Calculated properties

[r²SCAN with HSE06's shift] amorphous Si27Te37Se36 (remark: a learned potential made the glass; this method failed a lab check: Tauc gap, between like materials): calculated Tauc gap = 1.28 eV
[r²SCAN+rVV10] amorphous Si53B25Ti22 oxide (remark: a learned potential made the glass): density = 2.417 g/cm³, Young's modulus = 51.9 GPa, mean coordination of the cations = 3.89, mean bond length = 1.628 Å, formation energy = -2.92 eV/atom
[r²SCAN+rVV10] amorphous (In2O3)0.681(WO3)0.218(ZnO)0.101 (remark: a learned potential made the glass): density = 6.980 g/cm³, Young's modulus = 92.3 GPa, mean coordination of the cations = 5.55, mean bond length = 2.113 Å, formation energy = -1.87 eV/atom
[r²SCAN with HSE06's shift] amorphous Si16As29Sb12Te43 (remark: a learned potential made the glass; this method failed a lab check: Tauc gap, between like materials): calculated Tauc gap = 0.884 eV
[r²SCAN with HSE06's shift] amorphous Ge26As17Sb13Se44 (remark: a learned potential made the glass): refractive index at 1550 nm = 3.379
[DFT-r2SCAN] amorphous (ZrO2)0.56(TiO2)0.44 (remark: a learned potential made the glass): static dielectric constant = 25.7
[DFT-r2SCAN] amorphous (In2O3)0.621(SnO2)0.276(Al2O3)0.103 (remark: a learned potential made the glass): static dielectric constant = 18.1
[r²SCAN with HSE06's shift] amorphous (SiO2)0.31(TiO2)0.11(TeO2)0.58 (remark: a learned potential made the glass): calculated Tauc gap = 3.71 eV, refractive index at 633 nm = 1.992
[a learned potential] amorphous Ga9Ge38Te19.6Se33.4: density = 4.928 g/cm³, number density = 34.80 atoms/nm³, mean coordination = 3.078
[DFT-r2SCAN] amorphous Co66Si19B15 (remark: a learned potential made the glass): density = 7.560 g/cm³, mean coordination = 11.9, mean bond length = 2.422 Å, formation energy = -0.109 eV/atom
[r²SCAN+rVV10] amorphous (TiO2)0.8(SrO)0.13(ZrO2)0.07 (remark: a learned potential made the glass): density = 4.150 g/cm³, Young's modulus = 107 GPa, mean coordination of the cations = 6.01, mean bond length = 2.082 Å, formation energy = -3.37 eV/atom
[r²SCAN+rVV10] amorphous Hf0.89Al0.11O1.297N0.432 (remark: a learned potential made the glass): density = 9.422 g/cm³, Young's modulus = 175 GPa, mean coordination of the cations = 6.05, mean bond length = 2.107 Å, formation energy = -3.15 eV/atom
[r²SCAN+rVV10] amorphous Si49C37H14 (at.%, density 2.248 g/cm³) (remark: a learned potential made the glass): Young's modulus = 145 GPa, mean bond length = 1.959 Å, formation energy = 0.208 eV/atom, pressure = -4.3 GPa
[r²SCAN with HSE06's shift] amorphous Si31C51H18 (at.%, density 2.512 g/cm³) (remark: a learned potential made the glass; this method failed a lab check: refractive index): refractive index at 633 nm = 2.498
[DFT-r2SCAN] amorphous (GeO2)0.87(Ga2O3)0.13 (remark: a learned potential made the glass): static dielectric constant = 6.86
[r²SCAN with HSE06's shift] amorphous (HfO2)0.796(Ta2O5)0.075(TiO2)0.129 (remark: a learned potential made the glass): calculated Tauc gap = 4.58 eV, refractive index at 633 nm = 2.121
[r²SCAN with HSE06's shift] amorphous Ge21Sb43Se36 (remark: a learned potential made the glass; this method failed a lab check: Tauc gap, between like materials): calculated Tauc gap = 0.538 eV
[r²SCAN+rVV10] amorphous (Al2O3)0.667(MgO)0.233(ZrO2)0.1 (remark: a learned potential made the glass): density = 3.288 g/cm³, Young's modulus = 143 GPa, mean coordination of the cations = 4.66, mean bond length = 1.860 Å, formation energy = -3.21 eV/atom
[DFT-r2SCAN] amorphous (HfO2)0.718(La2O3)0.25(Sc2O3)0.032 (remark: a learned potential made the glass): static dielectric constant = 21.1
[r²SCAN with HSE06's shift] amorphous (Ta2O5)0.667(SiO2)0.15(ZrO2)0.1(HfO2)0.083 (remark: a learned potential made the glass): calculated Tauc gap = 4.71 eV, refractive index at 633 nm = 2.046
[DFT-r2SCAN] amorphous (ZrO2)0.71(SiO2)0.29 (remark: a learned potential made the glass): static dielectric constant = 16.1
[DFT-r2SCAN] amorphous (HfO2)0.969(Ta2O5)0.031 (remark: a learned potential made the glass): static dielectric constant = 20.0
[r²SCAN+rVV10] amorphous Ga36Zn25Sn21In18 oxide (remark: a learned potential made the glass): density = 6.046 g/cm³, Young's modulus = 115 GPa, mean coordination of the cations = 5.05, mean bond length = 2.018 Å, formation energy = -1.82 eV/atom
[r²SCAN with HSE06's shift] amorphous Si16Sb22Te62 (remark: a learned potential made the glass): refractive index at 1550 nm = 3.841
[DFT-r2SCAN] a-SiO2-B2O3-Al2O3-TiO2 (molar ratio 67.5:10.1:8.3:14.2) (remark: a learned potential made the glass): static dielectric constant = 4.59
[r²SCAN+rVV10] amorphous (HfO2)0.62(BaO)0.31(Ta2O5)0.07 (remark: a learned potential made the glass): density = 7.720 g/cm³, Young's modulus = 92.4 GPa, mean coordination of the cations = 6.56, mean bond length = 2.337 Å, formation energy = -3.54 eV/atom
[r²SCAN with HSE06's shift] amorphous Y54Hf46 oxide (remark: a learned potential made the glass): calculated Tauc gap = 5.48 eV, refractive index at 633 nm = 2.022
[r²SCAN+rVV10] amorphous (HfO2)0.72(BaO)0.28 (remark: a learned potential made the glass): density = 7.983 g/cm³, Young's modulus = 101 GPa, mean coordination of the cations = 6.52, mean bond length = 2.330 Å, formation energy = -3.63 eV/atom
[r²SCAN with HSE06's shift] a-TiO2-ZrO2 (molar ratio 85:15) (remark: a learned potential made the glass): calculated Tauc gap = 4.09 eV, refractive index at 633 nm = 2.407
[r²SCAN with HSE06's shift] amorphous Ge22In6Se72 (remark: a learned potential made the glass): refractive index at 1550 nm = 2.507
[r²SCAN with HSE06's shift] amorphous SiO1.581N0.279 (remark: a learned potential made the glass): calculated Tauc gap = 6.74 eV, refractive index at 633 nm = 1.566
[DFT-r2SCAN] amorphous Si89Al11 oxide (remark: a learned potential made the glass): static dielectric constant = 4.01